- MgTe, (110) film, about 12 Å thick, with S for the outermost Te: DFT (PBEsol) ⟨dNN⟩ 2.676 angstrom, z_max − z_min of the atomic positions 10.17 angstrom, nearest-neighbour distance from a substitution site to the rest of the slab 2.489 angstrom
- ordered Mg0.5Hg0.5Se0.5Te0.5 [No. 160], phosphorus replacing selenium, 1 in every 7 substituted: DFT (PBEsol) computed largest spacing between adjacent energy levels near the Fermi level 0.371 eV, computed energy separation between the highest filled and lowest empty states 0.000 eV
- Al2NP [C222], under +0.8% of biaxial strain in the (110) plane (on the ordered crystal's own axes): DFT (PBE) (remark: doubtful) DOS within ~0.4 eV of EF 0.076 states/eV per atom
- SrAuSi3 [I4mm], Pd substituting for Au, under +0.75% of biaxial strain in the (001) plane (on the ordered crystal's own axes), 1 in 9: r2SCAN meta-GGA DOS within ~0.4 eV of EF 0.249 states/eV per atom